| compound | symmetry | functional | result |
|---|---|---|---|
| AgAsF6 | P-31c | r2SCAN | Froehlich coupling parameter of the electron polaron 4.28; binding energy of the electron polaron 145 meV; m*_pol (electron) 1.7 m_e; hole Fröhlich parameter α_h 23.2; average LO phonon energy 32 meV |
| BaAg2SiSe2S2 | C2 | r²SCAN+rVV10 and r²SCAN | Froehlich coupling parameter of the electron polaron 0.992; binding energy of the electron polaron 21 meV; m*_pol (electron) 0.29 m_e; hole Fröhlich parameter α_h 1.27; hole polaron binding energy 27 meV; m_pol (holes) 0.51 m_e |
| La2TiO5 | Pnma | r2SCAN | Froehlich coupling parameter of the electron polaron 5.68; hole Fröhlich parameter α_h 5.96; average LO phonon energy 59 meV |
| ordered ZnSe0.2S0.8 | I-4m2 | r2SCAN | Froehlich coupling parameter of the electron polaron 0.501; binding energy of the electron polaron 20 meV; m*_pol (electron) 0.20 m_e; hole Fröhlich parameter α_h 0.998; hole polaron binding energy 40 meV; m_pol (holes) 0.76 m_e |
| SrAsS3 | P21/c | r²SCAN+rVV10 and r²SCAN | Froehlich coupling parameter of the electron polaron 2.85; binding energy of the electron polaron 76 meV; m*_pol (electron) 3.7 m_e; hole Fröhlich parameter α_h 3.25; hole polaron binding energy 88 meV; m_pol (holes) 6.0 m_e |
| BaAl2GeS6 | P1 | r2SCAN | Froehlich coupling parameter of the electron polaron 3.91; binding energy of the electron polaron 90 meV; m*_pol (electron) 3.4 m_e; hole Fröhlich parameter α_h 4.22; hole polaron binding energy 97 meV; m_pol (holes) 4.5 m_e |
| Nd3Si2O8Cl | C2/c | r2SCAN | Froehlich coupling parameter of the electron polaron 3.62; binding energy of the electron polaron 201 meV; m*_pol (electron) 2.7 m_e; average LO phonon energy 53 meV |
| monazite-type CaSeO4 | - | r2SCAN | Froehlich coupling parameter of the electron polaron 2.92; binding energy of the electron polaron 152 meV; m*_pol (electron) 1.0 m_e; average LO phonon energy 50 meV |
| CuAuSeS3 | P2_1/m | r2SCAN | Froehlich coupling parameter of the electron polaron 0.161; binding energy of the electron polaron 3.1 meV; m*_pol (electron) 0.86 m_e; hole Fröhlich parameter α_h 0.169; hole polaron binding energy 3.3 meV; m_pol (holes) 1.2 m_e |
| BaP2O6 | P212121 | r2SCAN | Froehlich coupling parameter of the electron polaron 3.27; binding energy of the electron polaron 154 meV; m*_pol (electron) 0.99 m_e; hole Fröhlich parameter α_h 11.5; average LO phonon energy 45 meV |
| calcium palladium fluoride (CaPdF6) | R-3 | r2SCAN | Froehlich coupling parameter of the electron polaron 7.66; average LO phonon energy 50 meV |
| Mg(HSeO3)2 | P2_1/c | r2SCAN | Froehlich coupling parameter of the electron polaron 3.50; binding energy of the electron polaron 258 meV; m*_pol (electron) 4.4 m_e; hole Fröhlich parameter α_h 7.23; average LO phonon energy 70 meV |
| hexagonal BN | - | r²SCAN+rVV10 and r²SCAN | Froehlich coupling parameter of the electron polaron 0.564; binding energy of the electron polaron 98 meV; m*_pol (electron) 0.74 m_e; hole Fröhlich parameter α_h 0.857; hole polaron binding energy 151 meV; m_pol (holes) 2.3 m_e |
| pyrochlore Tb2Sn2O7 | - | r2SCAN | Froehlich coupling parameter of the electron polaron 1.78; binding energy of the electron polaron 108 meV; m*_pol (electron) 0.49 m_e; hole Fröhlich parameter α_h 3.82; hole polaron binding energy 240 meV; m_pol (holes) 4.8 m_e |
| silver gold aluminum fluoride (Ag2AuAlF6) | C2/m | r2SCAN | Froehlich coupling parameter of the electron polaron 3.07; binding energy of the electron polaron 116 meV; m*_pol (electron) 2.2 m_e; hole Fröhlich parameter α_h 5.25; hole polaron binding energy 209 meV; average LO phonon energy 38 meV |
| Cu3TaTeS3 | R3m | r2SCAN | Froehlich coupling parameter of the electron polaron 0.139; binding energy of the electron polaron 5.9 meV; m*_pol (electron) 1.2 m_e; hole Fröhlich parameter α_h 0.102; hole polaron binding energy 4.3 meV; m_pol (holes) 0.73 m_e |
| calcium zinc oxide (CaZn7O8) | P3m1 | r2SCAN | Froehlich coupling parameter of the electron polaron 0.878; binding energy of the electron polaron 61 meV; m*_pol (electron) 0.27 m_e; hole Fröhlich parameter α_h 2.68; hole polaron binding energy 191 meV; m_pol (holes) 4.2 m_e |
| Sr3AsN | Imma | r²SCAN+rVV10 and r²SCAN | Froehlich coupling parameter of the electron polaron 1.32; binding energy of the electron polaron 44 meV; m*_pol (electron) 0.45 m_e; hole Fröhlich parameter α_h 1.77; hole polaron binding energy 60 meV; m_pol (holes) 0.87 m_e |
| BaP4Te2 | Pnma | r²SCAN+rVV10 and r²SCAN | Froehlich coupling parameter of the electron polaron 0.816; binding energy of the electron polaron 10 meV; m*_pol (electron) 0.62 m_e; hole Fröhlich parameter α_h 0.927; hole polaron binding energy 12 meV; m_pol (holes) 0.73 m_e |
| P | Pm | r²SCAN+rVV10 and r²SCAN | Froehlich coupling parameter of the electron polaron 0.040; binding energy of the electron polaron 1.4 meV; m*_pol (electron) 0.68 m_e; hole Fröhlich parameter α_h 0.036; hole polaron binding energy 1.3 meV; m_pol (holes) 0.67 m_e |
| AlSnSbO6 | P-31c | r2SCAN | Froehlich coupling parameter of the electron polaron 1.17; binding energy of the electron polaron 92 meV; m*_pol (electron) 0.34 m_e; average LO phonon energy 78 meV |
| Na2ZnSi3O8 | P2_1 | r2SCAN | Froehlich coupling parameter of the electron polaron 2.97; binding energy of the electron polaron 170 meV; m*_pol (electron) 0.89 m_e; hole Fröhlich parameter α_h 10.7; average LO phonon energy 55 meV |
| copper aluminum bromide (CuAlBr4) | P-42c | r²SCAN+rVV10 and r²SCAN | Froehlich coupling parameter of the electron polaron 1.20; binding energy of the electron polaron 29 meV; m*_pol (electron) 0.40 m_e; hole Fröhlich parameter α_h 3.15; hole polaron binding energy 79 meV; m_pol (holes) 5.1 m_e |
| InSbSe3 | Cmc2_1 | r²SCAN+rVV10 and r²SCAN | Froehlich coupling parameter of the electron polaron 0.618; binding energy of the electron polaron 13 meV; m*_pol (electron) 0.30 m_e; hole Fröhlich parameter α_h 0.793; hole polaron binding energy 17 meV; m_pol (holes) 0.51 m_e |